| Formula | System | Functional | A_iso(¹³C) [MHz] | ¹³C anisotropic hyperfine parameter b (A∥ = a + 2b) [MHz] | Voronoi spin population of the atom [electrons] |
|---|---|---|---|---|---|
| 4H-carborundum | Ni interstitial, 4H polytype, charge +2, spin 1, about C3v symmetry, nucleus: C with 4 Si at 1.91 to 1.98 Å and 1 Ni at 2.09 Å, 2.09 Å from the atom with the most spin, mean of 3 alike | DD-PBE0 on HSE06 geometries | 16.8 | 4.13 | 0.057 |